First-principles data

crystal; space group; system; theory; remark; result
melt-quenched amorphous InGaZnO4 (quench rate 270 K/ps); -; "Ga atom (bonded to 4 O; to 5 O without the defect; 2.36 Å from the defect) at an O vacancy (charge 0; the missing O was bonded to 2 In and 1 Ga; nearest metals In at 1.7 Å, In at 2.1 Å, Ga at 2.4 Å, Ga at 3.1 Å and Ga at 3.4 Å)"; LAK on r2SCAN geometries; "such values missed their lab check; a learned potential made the glass; the structure isn't a minimum in HSE06"; quadrupole coupling C_Q of ⁷¹Ga -19.1 MHz
bare Ru(0001) surface; -; "C atom (bonded to 3 H and N; one of 6 alike) of intact adsorbed HfCp(NMe2)3, surface coverage 0.99 nm⁻²"; r2SCAN on r2SCAN+rVV10 geometries; -; "Bader charge of C (ground state) 0.30 e; Bader charge of C (with the core hole, counting its charge) -0.79 e; adsorbate's gain of Bader electrons with the core hole (which overstates the charge transfer) 0.62; range of the initial-state C 1s shifts over the like atoms (highest less lowest) 0.12 eV"
glassy phosphosilicate network of composition Si32P4O74 with 0.125 P atoms per Si; -; reaction Si-O + HBr → Si-Br + H-O of one molecule with one Si-O bond, one bond selected for low E_product, r = 1.63 Å, θ(Si–O–Si) = 137°, nearest neighbors of attacked Si: 4 O, of leaving O: 2 Si; r2SCAN+rVV10; "this method missed its lab check on reaction energies; the glass is a bond-switching model"; reaction energy (from the free gas and the empty glass, negative if favourable) -0.17 eV
amorphous Ga2O3; -; O atom (bonded to 4 Ga at 1.83 to 2.13 Å), defect-free, quenched sample 2; r2SCAN; "such values missed their lab check; a learned potential made the glass"; "quadrupole coupling C_Q of ¹⁷O -3.24 MHz; field-gradient asymmetry η 0.64"
Sc-doped wurtzite AlN with Sc on 50% of cation sites, confined to alternate (0001) planes; -; mechanically free, Al24Sc24N48 cell, homogeneous polarity inversion along the layered hexagonal pathway; r2SCAN; "the same calculation in r2SCAN+rVV10 missed its lab check; real films switch at far lower fields"; "intrinsic coercive field from the path's steepest slope (forward) 14.1 MV/cm; intrinsic coercive field from the path's steepest slope (backward) 14.6 MV/cm"
α-AlF3(11-20); -; ligand transfer F* + Al(CH3)3 → CH3* + AlF(CH3)2, which hands CH3 to a top Al atom (originally bonded to 5 F), 1.39 nm² cell; rev-vdW-DF2//r2SCAN+rVV10; "r2SCAN+rVV10 missed its lab check on barriers; a higher saddle may lie on the way"; "activation barrier (from the adsorbed state) 0.21 eV; transition-state energy (relative to the separated reactants) -1.50 eV; reverse barrier (from the adsorbed products) 0.41 eV; overall barrier (largest rise from any state to a later one, desorption included) 1.56 eV"
vacuum-separated Hf0.5Zr0.5O2 (011) slab containing 8 cation planes and constructed from the non-centrosymmetric orthorhombic structure (space group Pca2_1); -; polar axis: c, ordering: alternate Hf and Zr planes, adsorbates: none, face labels: by as-cut polarization; HSE06 on r2SCAN+rVV10 geometries; not checked against measurements; energy of the crystal that it was cut from relative to the bulk monoclinic (P21/c) phase 66.5 meV per cation
AlAs; -; beryllium substitutional on aluminum (Be_Al), charge state -1, free-carrier scattering neglected, defect concentration 1 × 10²⁰ cm⁻³; r2SCAN + T-matrix and Boltzmann transport; this method missed its lab check on dopants that give free carriers; lattice thermal conductivity at 300 K (with only the defect's mass change) 88.4 W/(m K)
C15 Ir2Sc; Fd-3m, #227; r2SCAN-relaxed structure; LAK + Boltzmann transport with a constant mean free path; "not checked against measurements; the lattice has imaginary phonons at 295 K in one or more functionals"; "transverse orbital magnetoresistance Δρ/ρ (averaged over three axes, with field times mean free path at 100 T nm) 4.2 %; transverse orbital magnetoresistance Δρ/ρ (averaged over three axes, with field times mean free path at 1000 T nm) 94 %; longitudinal orbital magnetoresistance Δρ/ρ (averaged over three axes, with field times mean free path at 100 T nm) 1.3 %; longitudinal orbital magnetoresistance Δρ/ρ (averaged over three axes, with field times mean free path at 1000 T nm) 17 %"
CH3C(CH3)N(ads) → CH3C(CH2)N(ads) + H(ads) on the Ni(111) surface; -; -; harmonic transition-state theory on optB88-vdW//rev-vdW-DF2; the same calculation in rev-vdW-DF2 missed its lab check on barriers; "log10 of the forward rate constant in s⁻¹ (200 °C) 3.9; log10 of the forward rate constant in s⁻¹ (300 °C) 5.4; log10 of the forward rate constant in s⁻¹ (400 °C) 6.4; log10 of the backward rate constant in s⁻¹ (300 °C, per site at unit coverages) 6.9"
the reaction Sc(C2H5)Br2* → ScBr2* + C2H5* on Al/Sc-terminated Al3Sc(111); -; -; RPBE//rev-vdW-DF2; this method puts whole depositions too far uphill; reaction energy (each species adsorbed separately) 0.11 eV
neutral Mg atom interacting with a neutral Cs atom in vacuum; -; lowest electronic state found, unrestricted calculation; scalar-relativistic LDA; unlike r2SCAN's; net number of unpaired spins (0.9 Å apart) 1
W2N; I4_1/amd, #141; C randomly substituted for N, 9% of N sites, equivalent to 3.1 per 100 total lattice sites; PBEsol; -; density of states at the Fermi level 0.55 states/(eV atom)
the gas-phase reaction Zr(NMe2)3(dmp) → Zr(NMe2)3 + dmp; -; dmp: 3-dimethylaminopropyl; ωB97M-V//PBE0-D3(BJ); not checked against measurements; "bond dissociation enthalpy at 298 K 346.6 kJ/mol; Gibbs energy of reaction at 298 K and 1 bar 279 kJ/mol; Gibbs energy of reaction at 500 K and 1 bar 232 kJ/mol; Gibbs energy of reaction at 700 K and 1 bar 186 kJ/mol"
the aqueous cleavage of the Si-N bond of Si(NH2)3-N(SiH3)2 (a cluster model of silicon nitride) by water (helped by HF); -; 3 further explicit waters, etchant at 1 mol/L, associative path; ωB97M-V/SMD//B3LYP-D4; this method missed its lab check; "electronic energy of the sixth intermediate relative to the separated reactants (adduct) -104.6 kJ/mol; electronic energy of the seventh transition state relative to the separated reactants (Si-N breaks) -94.8 kJ/mol; electronic energy of the product complex relative to the separated reactants -164.8 kJ/mol"
Ruddlesden–Popper (RP) compound Ba4Sn3O10; -; SG I4/mmm, stress = 0, ideal RP axes a ≤ b; PBEsol on r2SCAN+rVV10 geometries; this method missed its lab check; "optical permittivity along a 4.66; optical permittivity along b 4.66; optical permittivity along c 4.69"